Computed values

Within optB88-vdW//rev-vdW-DF2, the reaction SiBr4* → SiBr3* + Br* on Si-terminated HfSi(210) (axes b < c < a) (remark: not checked against measurements) is found to have a ΔE of reaction with adsorbates at infinite separation of -2.48 eV. the reaction Ni(acac)* → Ni* + acac* on Al/Ni-terminated NiAl(110) precovered with 12.8 Al per nm² (0.94 nm² cell, acac: acetylacetonate) was studied in r2SCAN+rVV10//rev-vdW-DF2 (remark: the same calculation in rev-vdW-DF2 missed its lab check on clean surfaces' barriers; the surface itself rearranges), where its transition-state energy relative to the separately adsorbed products equals 1.06 eV. Within r2SCAN-D4//PBE0-D3(BJ), the gas-phase reaction GeMe3(OH) → GeMe3 + OH (remark: not checked against measurements) is found to have an enthalpy of bond dissociation at 298 K of 429.7 kJ/mol. The reaction Zn* + Cl* + Hacac(g) → Zn(acac)* + HCl(g) at a top Zn atom (originally bonded to 4 Cl) on δ-ZnCl2(100) (1.82 nm² cell) was studied in r2SCAN+rVV10 (remark: not checked against measurements), where its reaction energy of ligand uptake equals 0.36 eV. Within DFT-r2SCAN, the bcc Mo(110) / 4 atomic planes of fcc Ir(111) / bcc Mo(110) junction (lowest layer named first, shared in-plane supercell holding 14:15:14 surface cells, peak strain 1.5%, angle between close-packed rows across the lower interface 11°, across the upper 11°) (remark: this method missed its lab check; an idealized interface) is found to have a work of adhesion between the Ir and the upper Mo of 5.19 J m⁻². Within rev-vdW-DF2, Al(CH₃CH(CH₂)CH₃)I2(ads) on Al₃Ti(110) with outermost Al layer (remark: this method missed its lab check; an adsorbate has partly split; some starts fell apart, so it may be short-lived) is found to have an adsorption energy, with more negative values meaning stronger binding of -2.15 eV and a ΔE_form (ref. Al(s), CH₄(g), HI(g), H₂(g)) of -1.55 eV. Within DFT-r2SCAN, a H–Fe defect pair (Hᵢ–Feᵢ) in Si (total spin moment of 3 μB in the +2 charge state and 2 μB in the +1 charge state, with a metastable structure in the +2 charge state) (remark: one charge would lose its carrier to a band; from an extrapolated curve; such values missed their lab check) is found to have a ΔE_rel at q = +2, initial geometry q = +1 of 0.06 eV and a S_HR in charge state +2, from the geometry of charge state +1 of 3.3. Within LAK on r2SCAN geometries, an In atom (bonded to 6 O; to 5 O without the defect; 2.90 Å from the defect) at interstitial H (charge -1; as a hydroxyl; nearest metals In at 2.7 Å, In at 2.9 Å, In at 2.9 Å, In at 3.0 Å and In at 3.2 Å) in amorphous form of In₂O₃ (remark: such values missed their lab check, which had only other elements; a learned potential made the glass; the structure isn't a minimum in HSE06; it may ionize in a larger cell; metals trap two of the electrons, and in HSE06 such forms are almost never as stable as charge +1; includes a lasting rearrangement of the glass) is found to have a ¹¹⁵In quadrupolar coupling constant C_Q of -166 MHz. An ordered monolayer of the carboxylic acid C9H18O2 (R-COOH → RCOO* + ½ H2, R = octyl) on bare Ta(110) (4.35 molecules per nm², 1 per cell) was studied in optB88-vdW on rev-vdW-DF2 geometries (remark: not checked against measurements; a carboxylate has bent over, and binds through its carbon too), where its monolayer formation energy per molecule from the uncoated substrate and the vapor (negative values favorable) equals -4.18 eV. Within harmonic transition-state theory on rev-vdW-DF2, the surface reaction SiClI₃_ads → SiI₃_ads + Cl_ads on CoSi(100), Co/Si termination (remark: this method missed its lab check on barriers) is found to have a base-10 logarithm of the per-site reverse rate constant in s⁻¹ at 300 °C and unit coverages of 1.3 and a log10 of the reaction probability per gas-surface collision at 300 °C of 0.0. Within DFT-PBEsol, the band of the symmetric C-H stretch of CH3 bonded to O (one mode per cell) at the reacting site after the step O-H* + Hf(MeCp)2Me(OMe) → O-Hf(MeCp)2(OMe)* + CH4 on hydroxylated α-Al₂O₃(0001) (15.3 bridging OH/nm²) (A_cell = 1.4 nm²) (remark: the product may have lower forms) is found to have an average bond length for the stretching mode of 1.113 Å. Within ωB97M-V//ωB97X-D3(BJ), SiH₃(OCH₂CF₃)(g) dissociating to SiH₃(g) and OCH₂CF₃(g) (remark: not checked against measurements) is found to have a 0 K bond dissociation energy of 4.76 eV. Within DFT-r2SCAN, O-site vacancy in 1:5 In:Zn amorphous oxide (cation atomic ratio) (number of atoms: 150, sample index: 1, Fermi level: CBM, reference: ½O₂) (remark: a learned potential made the glass; not checked against measurements) is found to have a formation energy of the most favorable site in the 0 charge state of 2.46 eV. Within harmonic transition-state theory on optB88-vdW//rev-vdW-DF2, the reaction CHNH* → CH* + NH* on Si-terminated CoSi2(111) (remark: the same calculation in rev-vdW-DF2 missed its lab check on barriers) is found to have a log10(k_f/s⁻¹) at 200 °C of -0.6, a log10(k_f/s⁻¹) at 300 °C of 1.9, a log10(k_f/s⁻¹) at 400 °C of 3.6 and a base-10 logarithm of the per-site reverse rate constant in s⁻¹ at 300 °C and unit coverages of 9.3. the PBr + O⁺ + 2e⁻ channel in the electron ionization of gas-phase POBr was studied in PBE0-D3(BJ)//ωB97X-D3(BJ) (remark: not checked against measurements), where its thermodynamic threshold energy at 0 K equals 20.03 eV. Y–Ge co-doped polar o-phase Hf₀.₅Zr₀.₅O₂ (Pca2_1) with Y on 6.25% and Ge on 3.12% of cation sites, compensated by vacancies on 1.56% of O sites (stress-free, Zr₁₅Hf₁₄Y₂GeO₆₃ SQS supercell, one configuration) was studied in r2SCAN+rVV10, where its mass per unit volume equals 7.871 g cm⁻³ and its effective polar-mode frequency equals 293 cm-1. Within HSE06 on r2SCAN geometries, an O atom (bonded to 1 In and 3 Ga; 3.71 Å from the defect) at interstitial H (charge -1; as H on metal; nearest metals Zn at 1.6 Å, Ga at 2.6 Å, Ga at 2.7 Å, Ga at 3.1 Å and Ga at 3.1 Å) in a-InGaZnO (In:Ga:Zn = 2:3:1) (remark: such values missed their lab check; a learned potential made the glass; usually not the lowest form at this charge; the sign means little, as η is near 1) is found to have a ¹⁷O NMR quadrupolar coupling parameter C_Q of -2.88 MHz. A Ga atom (bonded to 4 O; 3.30 Å from the defect) at an O vacancy holding two H (charge 0; as two H on metals; the missing O was bonded to 3 Ga; nearest metals Ga at 1.6 Å, Ga at 2.2 Å, Ga at 3.1 Å, Zn at 3.2 Å and Ga at 3.3 Å) in amorphous Ga-Zn-O with Ga:Zn = 2:1 was studied in HSE06 on r2SCAN geometries (remark: such values missed their lab check; a learned potential made the glass), where its C_Q(⁷¹Ga) equals -14.0 MHz. Within rev-vdW-DF2, the reaction of adsorbed WOCl₄ with adsorbed AlH₂ to form adsorbed WOCl₃ and AlH₂Cl on W(110) (remark: this method puts whole depositions too far uphill) is found to have a ΔE of reaction with adsorbates at infinite separation of -1.24 eV. The reaction O-SiMe3* + Si2Cl6 → O-Si(SiCl3)Cl2* + SiMe3Cl (inhibitor's displacement; following O-H* + SiMe3(NMe2) → O-SiMe3* + HNMe2; the grafted Si is bonded to one O of the surface; SiCl3 = trichlorosilyl) on hydroxylated α-cristobalite SiO₂(101) with 4.9 single silanols per nm² (lateral cell area of 1.63 nm²) was studied in r2SCAN+rVV10 (remark: not checked against measurements), where its reactant adsorption energy (negative if bound) equals -0.64 eV, its reaction energy after desorption of the gaseous product, relative to the separated reactants equals -0.33 eV, its product-complex energy relative to the separated reactants (products adsorbed, not yet desorbed) equals -0.82 eV and its energy cost of desorbing the gaseous product from the surface equals 0.49 eV. CaCu₂Si₂ (I4/mmm) was studied in PBEsol + Boltzmann transport (remark: the same calculation in r2SCAN missed its lab check), where its electron mean free path λ along a at 295 K, from the ρλ product and the phonon-limited resistivity equals 14.7 nm, its phonon-limited electron mean free path at 295 K along the c axis, calculated as ρλ divided by the phonon-limited resistivity equals 14.5 nm, its current-weighted electron MFP along a at 295 K equals 15.4 nm and its current-weighted average electronic mean free path in the c direction at 295 K equals 15.0 nm. Within r2SCAN-D4//ωB97X-D3(BJ), the gas-phase ion-pair formation e⁻ + SeH(vinyl) → Se(vinyl)⁺ (rearranged) + H⁻ + e⁻ (remark: not checked against measurements; a ground state's spin is unsure) is found to have a thermodynamic threshold energy at 0 K of 10.83 eV. Ta(NH)I(ads) → TaNI(ads) + H(ads) on ε-TaN(101̄1) (N termination) was studied in harmonic transition-state theory on RPBE//rev-vdW-DF2, where its log10(k_f/s⁻¹) at 200 °C equals 3.9, its log10(k_f/s⁻¹) at 300 °C equals 5.5, its log10(k_f/s⁻¹) at 400 °C equals 6.6 and its base-10 logarithm of the per-site reverse rate constant in s⁻¹ at 300 °C and unit coverages equals 0.6. MoOBr₂* → MoBr₂* + O* on the Si-terminated tetragonal MoSi₂(112) surface was studied in optB88-vdW//rev-vdW-DF2 (remark: this method puts whole depositions too far uphill), where its ΔE of reaction with adsorbates at infinite separation equals -0.62 eV. the reaction Ru(cyclo[CCH2CH2CHCHCH2CH2CH])(CH2CHCH2)2* → Ru(CH2CHCH2)2* + cyclo[CCH2CH2CHCHCH2CH2CH]* on Ru(0001) was studied in harmonic transition-state theory on r2SCAN+rVV10//rev-vdW-DF2 (remark: the same calculation in rev-vdW-DF2 missed its lab check on barriers; the barrier may be far too high, as the path may not begin at the reactant's lowest pose), where its log10(k_f/s⁻¹) at 200 °C equals 4.6, its log10(k_f/s⁻¹) at 300 °C equals 6.1, its log10(k_f/s⁻¹) at 400 °C equals 7.2 and its base-10 logarithm of the per-site reverse rate constant in s⁻¹ at 300 °C and unit coverages equals -1.4. Within r2SCAN-D4//ωB97X-D3(BJ), the gas-phase silylation Pt(acac)2 + SiH4 → Pt(SiH3)(acac) + Hacac (Hacac: acetylacetone (enol), acac: acetylacetonate) (remark: not checked against measurements; a far lower saddle may exist) is found to have an enthalpy of the singlet transition state for step 2 of 2 relative to the separated reactants at 298 K of 38.6 kJ/mol. Within r2SCAN ΔSCF, an O atom (neighbours In at 2.09 Å (which has 5 O), In at 2.15 Å (7 O), Zn at 2.17 Å (5 O), In at 2.18 Å (5 O)) in amorphous In-Ga-Zn oxide (In:Ga:Zn = 3:1:2) (defect-free, quenched sample 7) (remark: not checked against measurements; a learned potential made the glass) is found to have an O 1s core-level shift (CLS) from the mean O binding energy in the pristine film of -0.01 eV. An O atom (bonded to 3 In and 1 Zn; to 3 In without the defect; 2.58 Å from the defect) at an O vacancy (charge +2; the missing O was bonded to 1 In, 1 Ga and 2 Zn; nearest metals Zn at 1.9 Å, Ga at 2.1 Å, Zn at 2.5 Å, In at 3.0 Å and Ga at 3.1 Å) in amorphous form of InGaZnO₄ was studied in DFT-r2SCAN (remark: not checked against measurements; a learned potential made the glass; without the cell's charged background, about 0.2 eV higher per unit of positive charge; with the core hole its sign may differ), where its initial-state contribution to the O 1s binding energy shift from the average over O atoms in the defect-free film equals 0.41 eV and its initial-state chemical shift of the O 1s XPS binding energy from the same atom's defect-free value equals 0.70 eV. Within DFT-PBEsol, wurtzite AlN with B on 6.25% of the cation sites (stress-free, one quasi-random Al45B3N48 cell) is found to have an ε_⊥^S (static, E ⊥ c) of 8.53 and a static relative permittivity ε_r along c at constant strain of 10.04. the aqueous cleavage of the Si-O bond of Si(CH2SiH3)(OH)2-OSiH3 (a cluster model of a low-k film or a silane's monolayer) by HF with H3O⁺ (3 further explicit waters, etchant at 1 mol/L, its parts already together, associative path) was studied in LC-ωPBE-D3(BJ)/SMD//B3LYP-D4 (remark: this method missed its lab check), where its Gibbs free energy barrier at 25 °C (largest rise from the reactants or any preceding minimum) equals 77.0 kJ/mol and its log10 of the Eyring rate constant per bond (s⁻¹) at 25 °C and 1 M preassociated etchant equals -0.7. The Cu interstitial in BN (F4̄3m) (q = -1, defect density 1×10²⁰ cm⁻³, without phonon-carrier scattering) was studied in HSE06 (partly with r2SCAN force constants) + T-matrix and Boltzmann transport (remark: the same calculation in r2SCAN missed its lab check on dopants that give free carriers; the defect's scattering is probably a little low; from a small supercell, whose images affect the defect strongly), where its suppression of the phonon thermal conductivity at room temperature equals 71 % and its extra thermal resistivity at room temperature equals 2.8 m K/kW. trisilylamine adsorbed on fluorinated wurtzite ZnO(10-10), with 11.9 F per nm² (molecular adsorbate, areal density 0.75 nm⁻²) was studied in r2SCAN+rVV10 (remark: the surface is metastable, as it has a lower form; a bond of the surface opens), where its shortest N-Zn bond length between adsorbate and surface equals 2.09 Å, its largest Si-N bond length change upon adsorption equals 0.059 Å and its largest Si-H bond length change upon adsorption equals -0.011 Å.